Simulation summary

KH [Fm-3m] / r²SCAN / formation energy -0.29 eV per atom; vs measured: formation enthalpy = -57.7 kJ/mol (fcc)
La₂MnRhO₆ [C2/m] / r²SCAN / formation energy -2.68 eV per atom
InGaS₂ [C2/m] / r²SCAN / formation energy -0.57 eV per atom
Rb₃(NO₂)Br₂ [P1] / r2SCAN+rVV10 / formation energy -1.49 eV per atom
ZrVGe [P4/nmm] / r²SCAN / formation energy -0.76 eV per atom
BaTiO₃ (barium titanate) [I4cm] / r²SCAN / formation energy -3.41 eV per atom; vs measured: BaTiO3 (P4mm): formation enthalpy = -1659.8 kJ/mol (298 K)
YCu₃O₆ [R-3m], ISPIN = 1 / r2SCAN+rVV10 / formation energy -1.30 eV per atom
Mg₂Ti₂CO₃ [R-3m] / r²SCAN / formation energy -2.46 eV per atom
Ca₂BrF₂ [I4/mmm] / optB86b-vdW / formation energy -3.06 eV per atom
MgIrSn [F-43m] / PBEsol / formation energy -0.32 eV per atom
NaSrB5O9 [P1] / r2SCAN+rVV10 / formation energy -2.69 eV per atom
Re₂C [P6₃/mmc] / r²SCAN / formation energy 0.15 eV per atom